Pb4Sn2SeSTe4 (C2) by optPBE-vdW (remark: doubtful) → hole effective mass (harmonic mean over directions) 0.110 m_e
orthorhombic SnSiC (No. 44) by r²SCAN → calculated density 5.130 g/cc, mean nearest-neighbor separation 2.149 Å, a-axis lattice constant 3.516 Å, length of lattice vector b 3.694 Å, lattice parameter c 15.83 Å, average Sn-site bond length (first coordination sphere) 2.208 Å
hexagonal TaCu2 (No. 191) by rSCAN → mean atomic volume 14 A^3/atom
tetragonal CsAgSe (No. 129) by PET-MAD-S 1.6 (machine-learned potential) → mean atomic volume 31 A^3/atom
orthorhombic Sc2ZrN3 (No. 71), ε_[010] = -0.5%, uniaxial by PBEsol (remark: without LO-TO splitting) → highest optical phonon frequency at Γ 554 cm^-1
tetragonal LuCo2Ge2 (No. 139), ε_[001] = -1.5%, uniaxial by MACE-MPA-0 (machine-learned potential) → strain energy 1.428 meV/atom, uniaxial stress (tension positive) -1.969 GPa
tetragonal BaIn2Sb (No. 99) by PET-OMat-S (machine-learned potential) → incompressibility 22 GPa
orthorhombic TiAlSi (No. 63) by PBEsol → mean atomic volume 15 A^3/atom
monoclinic Li2LaYSe4 (No. 10) by r2SCAN+D3(BJ) → theoretical minimum direct band gap 2.063 eV
rhombohedral VFeF6 (No. 148), ε_biax = +2% in the (0001) plane by HSE06 (remark: doubtful: the cell's symmetry or starting geometry may have kept it from a lower structure) → mean atomic volume 14 A^3/atom
orthorhombic Cu2MgTiS2Se2 (No. 42) by PET-OMat-S+D3(BJ) (machine-learned potential) → heat of formation -0.8 eV/atom
monoclinic Ag2HgGeTe2S2 (No. 5) by r²SCAN → heat of formation -0.2 eV/atom